Zr3Pt2AuAl3 (space group P31m, #157), nickel atom occupying a platinum lattice site (Ni_Pt), on 1 of 6 sublattice sites
functional: mBEEF
remark: doubtful: it includes the strain energy of another functional's geometry
substitution energy: 1.6 eV